## BaRu3O9 in P21/m, (010) surface
r2SCAN results
work function: 5.72 eV